Relaxed structures from a DFT study of the reaction OH* + MeOH → OMe* + H2O (surface group's replacement) on hydroxylated wurtzite ZnO(0001), with 5.6 bridging OH per nm²

They can include metastable forms and reference structures, such as a clean host or a free molecule. Learned potentials proposed many of the starting structures, and made any amorphous part.

A slab (CH16O55Zn48), relaxed in r2SCAN+rVV10 with the first 54 atoms held:
120
Lattice="11.174 0 0 -5.587 9.677 0 0 0 27.5" pbc="T T F"
H 0.863 1.576 6
H 6.45 1.576 6
H 0.863 4.802 6
H 6.45 4.801 6
H 0.863 8.027 6
H 6.45 8.027 6
O 0.86 1.577 6.964
O 6.447 1.577 6.964
O 3.672 3.197 6.997
O 9.259 3.197 6.997
O 0.86 4.803 6.964
O 6.447 4.803 6.964
O -1.915 6.423 6.997
O 3.672 6.423 6.997
O 0.86 8.028 6.964
O 6.447 8.029 6.964
O -1.915 9.648 6.997
O 3.672 9.649 6.997
Zn 4.475 1.585 7.592
Zn 10.062 1.585 7.592
Zn 1.898 3.19 7.625
Zn 7.486 3.19 7.625
Zn -1.112 4.81 7.592
Zn 4.475 4.81 7.592
Zn -3.689 6.416 7.625
Zn 1.899 6.416 7.625
Zn -1.112 8.036 7.592
Zn 4.475 8.036 7.592
Zn -3.689 9.642 7.625
Zn 1.898 9.642 7.625
O 4.606 1.587 9.586
O 10.193 1.587 9.586
O 1.751 3.179 9.559
O 7.339 3.179 9.559
O -0.981 4.812 9.586
O 4.606 4.812 9.586
O 1.752 6.405 9.559
O 7.339 6.405 9.559
O -0.981 8.038 9.586
O 4.606 8.038 9.586
O -3.836 9.63 9.559
O 1.751 9.63 9.559
Zn 3.638 3.2 10.166
Zn 9.225 3.2 10.166
Zn -1.949 6.425 10.166
Zn 3.638 6.425 10.166
Zn -1.949 9.651 10.166
Zn 3.638 9.651 10.166
Zn 0.864 1.565 10.272
Zn 6.451 1.565 10.272
Zn 0.864 4.791 10.272
Zn 6.451 4.79 10.272
Zn 0.864 8.016 10.272
Zn 6.451 8.016 10.272
O 3.578 3.174 12.126
O 9.187 3.216 12.14
O -2.006 6.419 12.145
O 3.606 6.418 12.115
O -1.985 9.616 12.143
O 3.576 9.662 12.128
O 0.891 1.572 12.232
O 6.482 1.581 12.232
O 0.88 4.79 12.226
O 6.465 4.773 12.216
O 0.873 8.035 12.231
O 6.462 8.058 12.216
Zn 4.564 1.569 12.676
Zn 10.148 1.592 12.685
Zn -1.02 4.819 12.735
Zn 4.552 4.789 12.669
Zn 4.548 8.047 12.67
Zn -1.023 8.012 12.753
Zn 1.79 6.413 12.901
Zn 7.32 6.416 12.878
Zn 1.779 3.186 12.961
Zn 7.384 3.186 12.969
Zn -3.791 9.647 12.963
Zn 1.777 9.64 12.961
O 4.554 1.546 14.604
O 10.134 1.611 14.614
O 4.521 4.77 14.591
O 4.513 8.058 14.593
O -1.011 4.877 14.686
O -1.031 7.942 14.713
O 1.842 6.414 14.86
O 7.223 6.427 14.857
O 1.804 3.185 14.969
O 7.419 3.203 14.976
O -3.756 9.641 14.971
O 1.798 9.641 14.971
Zn -2.072 6.392 15.225
Zn 3.719 3.156 15.301
Zn 3.734 6.411 15.27
Zn -1.836 9.613 15.336
Zn 3.714 9.675 15.3
Zn -1.837 3.231 15.355
Zn 6.238 8.06 15.538
Zn 0.692 1.585 15.58
Zn 6.283 1.577 15.574
Zn 0.759 4.839 15.592
Zn 6.241 4.786 15.559
Zn 0.752 7.987 15.603
O -0.279 3.208 16.717
O 5.286 3.171 16.689
O 5.24 6.401 16.7
O -0.285 9.638 16.723
O 5.294 9.65 16.687
O 0.423 6.421 17.066
O -2.03 6.211 17.298
H -0.996 6.311 17.378
H 5.175 3.164 17.643
H 5.041 6.364 17.639
H 5.176 9.647 17.64
H -0.44 3.266 17.663
H -2.411 8.228 17.699
H -0.402 9.648 17.676
H 1.017 6.405 17.821
H -3.768 7.093 17.907
C -2.692 7.222 18.041
H -2.454 7.137 19.107

A slab (CH16O55Zn48), relaxed in r2SCAN+rVV10 with the first 54 atoms held:
120
Lattice="11.174 0 0 -5.587 9.677 0 0 0 27.5" pbc="T T F"
H 0.863 1.576 6
H 6.45 1.576 6
H 0.863 4.802 6
H 6.45 4.801 6
H 0.863 8.027 6
H 6.45 8.027 6
O 0.86 1.577 6.964
O 6.447 1.577 6.964
O 3.672 3.197 6.997
O 9.259 3.197 6.997
O 0.86 4.803 6.964
O 6.447 4.803 6.964
O -1.915 6.423 6.997
O 3.672 6.423 6.997
O 0.86 8.028 6.964
O 6.447 8.029 6.964
O -1.915 9.648 6.997
O 3.672 9.649 6.997
Zn 4.475 1.585 7.592
Zn 10.062 1.585 7.592
Zn 1.898 3.19 7.625
Zn 7.486 3.19 7.625
Zn -1.112 4.81 7.592
Zn 4.475 4.81 7.592
Zn -3.689 6.416 7.625
Zn 1.899 6.416 7.625
Zn -1.112 8.036 7.592
Zn 4.475 8.036 7.592
Zn -3.689 9.642 7.625
Zn 1.898 9.642 7.625
O 4.606 1.587 9.586
O 10.193 1.587 9.586
O 1.751 3.179 9.559
O 7.339 3.179 9.559
O -0.981 4.812 9.586
O 4.606 4.812 9.586
O 1.752 6.405 9.559
O 7.339 6.405 9.559
O -0.981 8.038 9.586
O 4.606 8.038 9.586
O -3.836 9.63 9.559
O 1.751 9.63 9.559
Zn 3.638 3.2 10.166
Zn 9.225 3.2 10.166
Zn -1.949 6.425 10.166
Zn 3.638 6.425 10.166
Zn -1.949 9.651 10.166
Zn 3.638 9.651 10.166
Zn 0.864 1.565 10.272
Zn 6.451 1.565 10.272
Zn 0.864 4.791 10.272
Zn 6.451 4.79 10.272
Zn 0.864 8.016 10.272
Zn 6.451 8.016 10.272
O 3.587 3.167 12.13
O 9.169 3.19 12.118
O -1.966 6.442 12.136
O 3.585 6.385 12.137
O -2.009 9.6 12.126
O 3.586 9.63 12.123
O 0.882 1.599 12.222
O 6.464 1.605 12.227
O 0.901 4.794 12.228
O 6.47 4.836 12.235
O 0.886 8.029 12.248
O 6.447 8.03 12.219
Zn 4.538 1.542 12.683
Zn 10.144 1.574 12.668
Zn -1.019 4.803 12.66
Zn 4.552 4.771 12.703
Zn 4.541 8.01 12.69
Zn -1.016 8.042 12.791
Zn 7.372 3.221 12.921
Zn 7.401 6.453 12.923
Zn -3.824 9.649 12.917
Zn 1.78 9.665 12.921
Zn 1.794 3.19 12.985
Zn 1.781 6.404 12.954
O 4.525 1.422 14.595
O 10.085 1.543 14.588
O 4.552 4.679 14.643
O -1.049 4.758 14.571
O 4.474 7.959 14.62
O -0.976 8.04 14.748
O 7.368 0.064 14.922
O 7.374 3.292 14.946
O -3.729 6.508 14.924
O -3.897 9.65 14.888
O 1.82 3.185 14.989
O 1.801 6.388 14.982
Zn 9.298 3.166 15.298
Zn 3.723 6.309 15.319
Zn 3.697 9.611 15.314
Zn 6.293 1.675 15.447
Zn 3.744 3.051 15.393
Zn 6.338 4.92 15.435
Zn -1.816 6.38 15.368
Zn -2.012 9.594 15.395
Zn 0.835 8.034 15.504
Zn 6.233 8.046 15.543
Zn 0.652 1.572 15.551
Zn 0.659 4.76 15.596
O -0.346 3.063 16.7
O 5.335 6.298 16.666
O 5.235 9.557 16.701
O 5.188 2.745 16.805
O -0.427 6.095 16.811
O 3.923 0.059 17.33
O 0.658 8.905 17.334
H 4.83 2.106 17.438
H -0.361 9.192 17.439
H -0.471 2.927 17.643
H -0.717 5.643 17.607
H 5.241 6.117 17.605
H 5.09 9.486 17.648
H -2.304 9.264 17.868
H 2.245 8.239 18.442
C 1.158 8.325 18.527
H 0.737 7.327 18.683
H 0.925 8.964 19.384

A slab (CH16O55Zn48), relaxed in r2SCAN+rVV10 with the first 54 atoms held:
120
Lattice="11.174 0 0 -5.587 9.677 0 0 0 27.5" pbc="T T F"
H 0.863 1.576 6
H 6.45 1.576 6
H 0.863 4.802 6
H 6.45 4.801 6
H 0.863 8.027 6
H 6.45 8.027 6
O 0.86 1.577 6.964
O 6.447 1.577 6.964
O 3.672 3.197 6.997
O 9.259 3.197 6.997
O 0.86 4.803 6.964
O 6.447 4.803 6.964
O -1.915 6.423 6.997
O 3.672 6.423 6.997
O 0.86 8.028 6.964
O 6.447 8.029 6.964
O -1.915 9.648 6.997
O 3.672 9.649 6.997
Zn 4.475 1.585 7.592
Zn 10.062 1.585 7.592
Zn 1.898 3.19 7.625
Zn 7.486 3.19 7.625
Zn -1.112 4.81 7.592
Zn 4.475 4.81 7.592
Zn -3.689 6.416 7.625
Zn 1.899 6.416 7.625
Zn -1.112 8.036 7.592
Zn 4.475 8.036 7.592
Zn -3.689 9.642 7.625
Zn 1.898 9.642 7.625
O 4.606 1.587 9.586
O 10.193 1.587 9.586
O 1.751 3.179 9.559
O 7.339 3.179 9.559
O -0.981 4.812 9.586
O 4.606 4.812 9.586
O 1.752 6.405 9.559
O 7.339 6.405 9.559
O -0.981 8.038 9.586
O 4.606 8.038 9.586
O -3.836 9.63 9.559
O 1.751 9.63 9.559
Zn 3.638 3.2 10.166
Zn 9.225 3.2 10.166
Zn -1.949 6.425 10.166
Zn 3.638 6.425 10.166
Zn -1.949 9.651 10.166
Zn 3.638 9.651 10.166
Zn 0.864 1.565 10.272
Zn 6.451 1.565 10.272
Zn 0.864 4.791 10.272
Zn 6.451 4.79 10.272
Zn 0.864 8.016 10.272
Zn 6.451 8.016 10.272
O 9.211 0.004 12.139
O 3.628 3.183 12.114
O 9.196 3.214 12.132
O -2.001 6.398 12.133
O 3.566 6.423 12.144
O -2.007 9.617 12.134
O 0.868 1.547 12.227
O 6.469 1.568 12.206
O 0.878 4.805 12.247
O 6.453 4.811 12.204
O 6.46 8.036 12.225
O 0.894 8.027 12.25
Zn 4.562 1.552 12.677
Zn 4.558 4.814 12.704
Zn -1.037 8.005 12.689
Zn 4.553 8.037 12.691
Zn 10.148 1.625 12.772
Zn -1.036 4.81 12.775
Zn 1.808 3.157 12.855
Zn 7.367 3.2 12.891
Zn 7.351 6.413 12.929
Zn 1.814 9.664 12.905
Zn 1.773 6.407 12.974
Zn -3.808 9.631 12.974
O 4.559 1.487 14.603
O 4.519 4.809 14.63
O -1.021 7.943 14.628
O 4.483 8.049 14.621
O 10.129 1.713 14.72
O -1.007 4.844 14.726
O 1.899 3.103 14.81
O 7.327 3.194 14.83
O 7.443 0.031 14.91
O 7.306 6.419 14.895
O -3.774 9.615 14.984
O 1.739 6.41 15.076
Zn 9.352 0.034 15.323
Zn 3.774 3.139 15.274
Zn 3.713 6.415 15.346
Zn -1.854 9.57 15.328
Zn 0.811 4.641 15.436
Zn -1.971 6.425 15.377
Zn 0.76 8.138 15.406
Zn 6.306 1.611 15.498
Zn 9.217 3.285 15.454
Zn 0.742 1.587 15.62
Zn 6.296 4.781 15.592
Zn 6.241 8.01 15.565
O 5.303 3.12 16.671
O 5.275 6.417 16.717
O -0.241 9.485 16.679
O 5.302 9.639 16.711
O 0.192 3.245 16.782
O 8.432 4.07 17.214
O -1.721 6.271 17.335
H -2.269 5.045 17.399
H 5.165 3.075 17.621
H -0.344 9.3 17.617
H 0.2 3.368 17.733
H 5.148 6.436 17.669
H 5.162 9.638 17.662
H -2.275 6.894 17.813
H 7.652 2.435 18.167
C 8.315 3.281 18.376
H 9.287 2.887 18.698
H 7.881 3.86 19.199

A slab (CH16O55Zn48), relaxed in r2SCAN+rVV10 with the first 54 atoms held:
120
Lattice="11.174 0 0 -5.587 9.677 0 0 0 27.5" pbc="T T F"
H 0.863 1.576 6
H 6.45 1.576 6
H 0.863 4.802 6
H 6.45 4.802 6
H 0.863 8.027 6
H 6.45 8.027 6
O 0.86 1.577 6.964
O 6.447 1.577 6.964
O 3.672 3.197 6.997
O 9.259 3.197 6.997
O 0.86 4.803 6.964
O 6.447 4.803 6.964
O -1.915 6.423 6.997
O 3.672 6.423 6.997
O 0.86 8.028 6.964
O 6.447 8.029 6.964
O -1.915 9.648 6.997
O 3.672 9.648 6.997
Zn 4.475 1.585 7.592
Zn 10.062 1.585 7.592
Zn 1.898 3.19 7.626
Zn 7.486 3.19 7.626
Zn -1.112 4.81 7.592
Zn 4.475 4.81 7.592
Zn -3.688 6.416 7.626
Zn 1.898 6.416 7.626
Zn -1.112 8.036 7.592
Zn 4.475 8.036 7.592
Zn -3.688 9.642 7.626
Zn 1.898 9.642 7.626
O 4.606 1.587 9.586
O 10.193 1.587 9.586
O 1.752 3.179 9.559
O 7.339 3.179 9.559
O -0.981 4.812 9.586
O 4.606 4.812 9.586
O 1.752 6.405 9.559
O 7.339 6.405 9.559
O -0.981 8.038 9.586
O 4.606 8.038 9.586
O -3.836 9.63 9.559
O 1.752 9.63 9.559
Zn 3.638 3.2 10.166
Zn 9.225 3.2 10.166
Zn -1.949 6.425 10.166
Zn 3.638 6.425 10.166
Zn -1.949 9.651 10.166
Zn 3.638 9.651 10.166
Zn 0.864 1.565 10.272
Zn 6.451 1.565 10.272
Zn 0.864 4.791 10.272
Zn 6.451 4.79 10.272
Zn 0.864 8.016 10.272
Zn 6.451 8.016 10.272
O 3.623 3.153 12.136
O 9.174 3.234 12.141
O 3.559 6.405 12.141
O -1.99 6.451 12.146
O -1.98 9.624 12.146
O 3.644 9.664 12.1
O 0.889 1.575 12.208
O 6.457 1.609 12.212
O 6.456 4.776 12.222
O 0.874 8.014 12.238
O 6.448 8.016 12.205
O 0.886 4.796 12.261
Zn 10.154 1.617 12.676
Zn -1.038 4.839 12.725
Zn 4.549 4.795 12.694
Zn 4.544 8.021 12.681
Zn 4.573 1.542 12.775
Zn -1.022 8.04 12.804
Zn 1.81 9.668 12.812
Zn 1.817 3.158 12.907
Zn 7.344 6.402 12.897
Zn -3.813 9.624 12.901
Zn 7.371 3.184 12.986
Zn 1.769 6.421 12.984
O 10.162 1.689 14.597
O 4.481 4.783 14.624
O 4.479 8.019 14.603
O 7.52 0.061 14.729
O 4.583 1.46 14.721
O -1.034 4.935 14.685
O -0.975 8.032 14.773
O 1.868 3.111 14.911
O 7.277 6.394 14.861
O -3.878 9.604 14.862
O 7.411 3.203 14.99
O 1.736 6.423 15.077
Zn 9.354 0.036 15.264
Zn 3.775 3.116 15.347
Zn -1.85 3.269 15.341
Zn 3.706 6.409 15.338
Zn -2.005 6.481 15.326
Zn 0.777 4.689 15.403
Zn -1.991 9.609 15.409
Zn 0.707 1.553 15.541
Zn 6.23 8.018 15.519
Zn 0.87 8.243 15.486
Zn 6.24 4.781 15.557
Zn 6.37 1.521 15.67
O 10.853 0.023 16.664
O 5.301 3.201 16.717
O -0.215 3.326 16.675
O 5.31 6.437 16.715
O 0.662 9.6 16.933
O -2.26 6.786 17.344
O -2.059 9.248 17.349
H -0.202 9.516 17.373
H -3.175 6.546 17.532
H -2.21 7.851 17.451
H 10.65 0.065 17.602
H -0.303 3.441 17.625
H 5.184 3.217 17.671
H 5.121 6.475 17.658
H 1.798 0.594 17.903
C 2.84 0.43 18.22
H 3.333 1.413 18.273
H 2.818 0.019 19.238

A slab (CH14O54Zn48), relaxed in r2SCAN+rVV10 with the first 54 atoms held:
117
Lattice="11.174 0 0 -5.587 9.677 0 0 0 27.5" pbc="T T F"
H 0.863 1.576 6
H 6.45 1.576 6
H 0.863 4.802 6
H 6.45 4.801 6
H 0.863 8.027 6
H 6.45 8.027 6
O 0.86 1.577 6.964
O 6.447 1.577 6.964
O 3.672 3.197 6.997
O 9.259 3.197 6.997
O 0.86 4.803 6.964
O 6.447 4.803 6.964
O -1.915 6.423 6.997
O 3.672 6.423 6.997
O 0.86 8.028 6.964
O 6.447 8.029 6.964
O -1.915 9.648 6.997
O 3.672 9.649 6.997
Zn 4.475 1.585 7.592
Zn 10.062 1.585 7.592
Zn 1.898 3.19 7.625
Zn 7.486 3.19 7.625
Zn -1.112 4.81 7.592
Zn 4.475 4.81 7.592
Zn -3.689 6.416 7.625
Zn 1.899 6.416 7.625
Zn -1.112 8.036 7.592
Zn 4.475 8.036 7.592
Zn -3.689 9.642 7.625
Zn 1.898 9.642 7.625
O 4.606 1.587 9.586
O 10.193 1.587 9.586
O 1.751 3.179 9.559
O 7.339 3.179 9.559
O -0.981 4.812 9.586
O 4.606 4.812 9.586
O 1.752 6.405 9.559
O 7.339 6.405 9.559
O -0.981 8.038 9.586
O 4.606 8.038 9.586
O -3.836 9.63 9.559
O 1.751 9.63 9.559
Zn 3.638 3.2 10.166
Zn 9.225 3.2 10.166
Zn -1.949 6.425 10.166
Zn 3.638 6.425 10.166
Zn -1.949 9.651 10.166
Zn 3.638 9.651 10.166
Zn 0.864 1.565 10.272
Zn 6.451 1.565 10.272
Zn 0.864 4.791 10.272
Zn 6.451 4.79 10.272
Zn 0.864 8.016 10.272
Zn 6.451 8.016 10.272
O 3.602 3.207 12.133
O 9.177 3.176 12.142
O 3.57 6.429 12.128
O -1.964 9.624 12.139
O 3.608 9.657 12.112
O 0.872 1.538 12.235
O 6.47 1.618 12.209
O 0.892 4.773 12.231
O 6.424 4.783 12.226
O -1.986 6.44 12.165
O 0.915 8.028 12.227
O 6.449 8.047 12.206
Zn -1.02 4.781 12.647
Zn 4.569 1.588 12.682
Zn 4.534 8.038 12.722
Zn -0.965 8.053 12.735
Zn 10.136 1.56 12.771
Zn 4.518 4.84 12.767
Zn 7.296 6.415 12.849
Zn 7.392 0.007 12.893
Zn 1.796 3.139 12.905
Zn -3.777 9.614 12.944
Zn 7.37 3.206 12.973
Zn 1.782 6.4 12.974
O 4.545 1.582 14.605
O -1.046 4.83 14.605
O 4.55 8.052 14.628
O 10.113 1.563 14.709
O 4.423 4.9 14.701
O -0.88 7.974 14.722
O 7.394 0.145 14.83
O 7.327 6.422 14.839
O 1.812 3.045 14.915
Zn -1.972 6.448 14.906
O -3.677 9.553 14.926
O 7.397 3.288 14.973
O 1.683 6.317 14.96
Zn 3.725 3.196 15.307
Zn -1.774 9.616 15.345
Zn 9.311 3.207 15.359
Zn 0.753 4.653 15.392
Zn 0.739 1.458 15.519
Zn 6.291 1.649 15.54
Zn 3.633 6.556 15.529
Zn 3.681 9.586 15.494
Zn 6.215 4.85 15.583
Zn 6.285 8.024 15.565
Zn 0.961 8.175 15.59
O 11.068 0.016 16.731
O 5.28 3.178 16.697
O -0.291 3.429 16.714
O 5.45 6.428 16.747
O -0.231 9.636 16.718
O 2.703 8.078 16.756
H 5.158 3.162 17.649
H 11.04 0.069 17.689
H -0.393 3.578 17.658
H 5.407 6.442 17.706
H -0.345 9.672 17.671
C 2.751 8.103 18.156
H 3.791 8.15 18.513
H 2.293 7.205 18.597
H 2.223 8.978 18.563

A slab (CH14O54Zn48), relaxed in r2SCAN+rVV10 with the first 54 atoms held:
117
Lattice="11.174 0 0 -5.587 9.677 0 0 0 27.5" pbc="T T F"
H 0.863 1.576 6
H 6.45 1.576 6
H 0.863 4.802 6
H 6.45 4.801 6
H 0.863 8.027 6
H 6.45 8.027 6
O 0.86 1.577 6.964
O 6.447 1.577 6.964
O 3.672 3.197 6.997
O 9.259 3.197 6.997
O 0.86 4.803 6.964
O 6.447 4.803 6.964
O -1.915 6.423 6.997
O 3.672 6.423 6.997
O 0.86 8.028 6.964
O 6.447 8.029 6.964
O -1.915 9.648 6.997
O 3.672 9.649 6.997
Zn 4.475 1.585 7.592
Zn 10.062 1.585 7.592
Zn 1.898 3.19 7.625
Zn 7.486 3.19 7.625
Zn -1.112 4.81 7.592
Zn 4.475 4.81 7.592
Zn -3.689 6.416 7.625
Zn 1.899 6.416 7.625
Zn -1.112 8.036 7.592
Zn 4.475 8.036 7.592
Zn -3.689 9.642 7.625
Zn 1.898 9.642 7.625
O 4.606 1.587 9.586
O 10.193 1.587 9.586
O 1.751 3.179 9.559
O 7.339 3.179 9.559
O -0.981 4.812 9.586
O 4.606 4.812 9.586
O 1.752 6.405 9.559
O 7.339 6.405 9.559
O -0.981 8.038 9.586
O 4.606 8.038 9.586
O -3.836 9.63 9.559
O 1.751 9.63 9.559
Zn 3.638 3.2 10.166
Zn 9.225 3.2 10.166
Zn -1.949 6.425 10.166
Zn 3.638 6.425 10.166
Zn -1.949 9.651 10.166
Zn 3.638 9.651 10.166
Zn 0.864 1.565 10.272
Zn 6.451 1.565 10.272
Zn 0.864 4.791 10.272
Zn 6.451 4.79 10.272
Zn 0.864 8.016 10.272
Zn 6.451 8.016 10.272
O 3.609 3.179 12.113
O 9.21 3.213 12.139
O 3.57 6.408 12.128
O 3.602 9.63 12.133
O -1.997 9.661 12.142
O 0.883 1.533 12.209
O 6.459 1.611 12.235
O 0.916 4.798 12.227
O 6.448 4.78 12.206
O -1.986 6.397 12.165
O 6.424 8.044 12.226
O 0.892 8.055 12.23
Zn -1.02 8.056 12.647
Zn 10.155 1.572 12.682
Zn -0.964 4.783 12.734
Zn 4.533 4.799 12.722
Zn 4.55 1.6 12.772
Zn 7.296 6.411 12.849
Zn 4.519 7.997 12.769
Zn 7.384 0.011 12.906
Zn 1.806 3.143 12.894
Zn 7.396 3.213 12.944
Zn 1.782 6.428 12.972
Zn -3.804 9.622 12.972
O 10.132 1.577 14.605
O 4.55 4.782 14.628
O -1.045 8.005 14.604
O 4.527 1.593 14.711
O -0.881 4.86 14.72
O 4.424 7.935 14.702
O 1.809 3.009 14.832
O 7.327 6.408 14.839
O 7.4 0.109 14.916
O 7.496 3.277 14.927
Zn -1.97 6.387 14.904
O 1.681 6.515 14.956
O -3.775 9.542 14.971
Zn -1.774 3.219 15.346
Zn 3.727 9.639 15.307
Zn 0.754 8.177 15.392
Zn -1.862 9.626 15.359
Zn 0.706 1.505 15.537
Zn 6.326 1.696 15.521
Zn 3.683 3.248 15.496
Zn 3.632 6.278 15.53
Zn 0.96 4.657 15.589
Zn 6.284 4.808 15.564
Zn 6.216 7.981 15.583
O 5.481 3.14 16.732
O -0.233 3.203 16.718
O 5.45 6.406 16.746
O -0.287 9.397 16.718
O 5.284 9.661 16.694
O 2.701 4.761 16.756
H 10.757 0.022 17.647
H 5.447 3.096 17.691
H -0.346 3.173 17.671
H 5.406 6.398 17.705
H -0.389 9.249 17.662
C 2.74 4.763 18.157
H 3.777 4.759 18.522
H 2.238 3.879 18.578
H 2.247 5.654 18.574

A slab (CH14O54Zn48), relaxed in r2SCAN+rVV10 with the first 54 atoms held:
117
Lattice="11.174 0 0 -5.587 9.677 0 0 0 27.5" pbc="T T F"
H 0.863 1.576 6
H 6.45 1.576 6
H 0.863 4.802 6
H 6.45 4.802 6
H 0.863 8.027 6
H 6.45 8.027 6
O 0.86 1.577 6.964
O 6.447 1.577 6.964
O 3.672 3.197 6.997
O 9.259 3.197 6.997
O 0.86 4.803 6.964
O 6.447 4.803 6.964
O -1.915 6.423 6.997
O 3.672 6.423 6.997
O 0.86 8.028 6.964
O 6.447 8.029 6.964
O -1.915 9.648 6.997
O 3.672 9.648 6.997
Zn 4.475 1.585 7.592
Zn 10.062 1.585 7.592
Zn 1.898 3.19 7.626
Zn 7.486 3.19 7.626
Zn -1.112 4.81 7.592
Zn 4.475 4.81 7.592
Zn -3.688 6.416 7.626
Zn 1.898 6.416 7.626
Zn -1.112 8.036 7.592
Zn 4.475 8.036 7.592
Zn -3.688 9.642 7.626
Zn 1.898 9.642 7.626
O 4.606 1.587 9.586
O 10.193 1.587 9.586
O 1.752 3.179 9.559
O 7.339 3.179 9.559
O -0.981 4.812 9.586
O 4.606 4.812 9.586
O 1.752 6.405 9.559
O 7.339 6.405 9.559
O -0.981 8.038 9.586
O 4.606 8.038 9.586
O -3.836 9.63 9.559
O 1.752 9.63 9.559
Zn 3.638 3.2 10.166
Zn 9.225 3.2 10.166
Zn -1.949 6.425 10.166
Zn 3.638 6.425 10.166
Zn -1.949 9.651 10.166
Zn 3.638 9.651 10.166
Zn 0.864 1.565 10.272
Zn 6.451 1.565 10.272
Zn 0.864 4.791 10.272
Zn 6.451 4.79 10.272
Zn 0.864 8.016 10.272
Zn 6.451 8.016 10.272
O 3.582 3.192 12.127
O 9.168 3.192 12.126
O -2.006 6.418 12.126
O 3.582 6.419 12.127
O -2.007 9.645 12.126
O 3.582 9.645 12.127
O 0.887 1.575 12.23
O 6.473 1.575 12.23
O 0.889 4.801 12.23
O 6.473 4.8 12.23
O 0.888 8.026 12.23
O 6.474 8.026 12.23
Zn 4.556 1.579 12.678
Zn 10.144 1.581 12.677
Zn -1.029 4.804 12.67
Zn 4.556 4.806 12.677
Zn -1.03 8.033 12.67
Zn 4.557 8.032 12.677
Zn 1.781 3.187 12.957
Zn 7.367 3.188 12.958
Zn 1.781 6.414 12.959
Zn 7.366 6.413 12.956
Zn -3.807 9.639 12.959
Zn 1.781 9.639 12.958
O 4.532 1.576 14.604
O 10.119 1.582 14.604
O -1.054 4.803 14.596
O 4.532 4.804 14.603
O -1.055 8.033 14.596
O 4.532 8.032 14.603
O 1.797 3.188 14.966
O 7.383 3.19 14.966
O 1.796 6.415 14.97
O 7.384 6.414 14.964
O -3.792 9.64 14.967
O 1.797 9.641 14.966
Zn 3.714 3.19 15.309
Zn 9.299 3.194 15.309
Zn -1.871 6.418 15.293
Zn 3.715 6.418 15.308
Zn -1.875 9.641 15.31
Zn 3.714 9.645 15.31
Zn 0.674 1.579 15.567
Zn 6.262 1.576 15.566
Zn 0.673 4.804 15.561
Zn 6.261 4.803 15.566
Zn 0.672 8.028 15.562
Zn 6.261 8.028 15.567
O -0.312 3.208 16.698
O 5.277 3.188 16.697
O -0.326 6.42 16.707
O 5.279 6.42 16.696
O -0.313 9.629 16.699
O 5.275 9.65 16.698
H 5.146 3.191 17.648
H 5.153 6.423 17.649
H 5.143 9.654 17.649
H -0.436 3.207 17.65
H -0.436 9.63 17.651
C -0.516 6.425 18.098
H -1.069 5.535 18.432
H -1.088 7.307 18.423
H 0.444 6.437 18.633

A slab (CH14O54Zn48), relaxed in r2SCAN+rVV10 with the first 54 atoms held:
117
Lattice="11.174 0 0 -5.587 9.677 0 0 0 27.5" pbc="T T F"
H 0.863 1.576 6
H 6.45 1.576 6
H 0.863 4.802 6
H 6.45 4.802 6
H 0.863 8.027 6
H 6.45 8.027 6
O 0.86 1.577 6.964
O 6.447 1.577 6.964
O 3.672 3.197 6.997
O 9.259 3.197 6.997
O 0.86 4.803 6.964
O 6.447 4.803 6.964
O -1.915 6.423 6.997
O 3.672 6.423 6.997
O 0.86 8.028 6.964
O 6.447 8.029 6.964
O -1.915 9.648 6.997
O 3.672 9.648 6.997
Zn 4.475 1.585 7.592
Zn 10.062 1.585 7.592
Zn 1.898 3.19 7.626
Zn 7.486 3.19 7.626
Zn -1.112 4.81 7.592
Zn 4.475 4.81 7.592
Zn -3.688 6.416 7.626
Zn 1.898 6.416 7.626
Zn -1.112 8.036 7.592
Zn 4.475 8.036 7.592
Zn -3.688 9.642 7.626
Zn 1.898 9.642 7.626
O 4.606 1.587 9.586
O 10.193 1.587 9.586
O 1.752 3.179 9.559
O 7.339 3.179 9.559
O -0.981 4.812 9.586
O 4.606 4.812 9.586
O 1.752 6.405 9.559
O 7.339 6.405 9.559
O -0.981 8.038 9.586
O 4.606 8.038 9.586
O -3.836 9.63 9.559
O 1.752 9.63 9.559
Zn 3.638 3.2 10.166
Zn 9.225 3.2 10.166
Zn -1.949 6.425 10.166
Zn 3.638 6.425 10.166
Zn -1.949 9.651 10.166
Zn 3.638 9.651 10.166
Zn 0.864 1.565 10.272
Zn 6.451 1.565 10.272
Zn 0.864 4.791 10.272
Zn 6.451 4.79 10.272
Zn 0.864 8.016 10.272
Zn 6.451 8.016 10.272
O 3.581 3.192 12.127
O 9.167 3.192 12.126
O -2.006 6.418 12.126
O 3.582 6.418 12.127
O -2.007 9.645 12.126
O 3.581 9.644 12.127
O 0.887 1.575 12.23
O 6.473 1.575 12.23
O 0.888 4.8 12.23
O 6.474 4.8 12.23
O 0.888 8.026 12.23
O 6.474 8.026 12.23
Zn 4.556 1.58 12.678
Zn 10.143 1.58 12.677
Zn -1.03 4.804 12.672
Zn 4.557 4.805 12.677
Zn -1.031 8.033 12.671
Zn 4.557 8.032 12.676
Zn 1.78 3.187 12.958
Zn 7.367 3.188 12.958
Zn 1.781 6.413 12.957
Zn 7.366 6.413 12.957
Zn -3.807 9.639 12.959
Zn 1.78 9.64 12.957
O 4.532 1.576 14.604
O 10.119 1.581 14.603
O -1.053 4.801 14.597
O 4.532 4.803 14.603
O -1.055 8.032 14.596
O 4.532 8.031 14.602
O 1.796 3.189 14.967
O 7.384 3.19 14.966
O 1.796 6.416 14.969
O 7.384 6.415 14.965
O -3.791 9.64 14.966
O 1.796 9.642 14.966
Zn 3.714 3.19 15.308
Zn 9.299 3.193 15.311
Zn -1.871 6.416 15.295
Zn 3.715 6.417 15.308
Zn -1.876 9.641 15.312
Zn 3.714 9.644 15.308
Zn 0.673 1.579 15.568
Zn 6.261 1.576 15.568
Zn 0.674 4.805 15.561
Zn 6.261 4.802 15.567
Zn 0.673 8.028 15.557
Zn 6.26 8.029 15.567
O -0.314 3.203 16.699
O 5.278 3.187 16.697
O -0.324 6.417 16.707
O 5.276 6.419 16.696
O -0.315 9.629 16.699
O 5.276 9.648 16.697
H 5.149 3.188 17.649
H 5.149 6.422 17.648
H 5.146 9.65 17.649
H -0.438 3.195 17.652
H -0.438 9.63 17.651
C -0.51 6.428 18.099
H -1.028 5.521 18.443
H -1.112 7.291 18.419
H 0.45 6.48 18.631
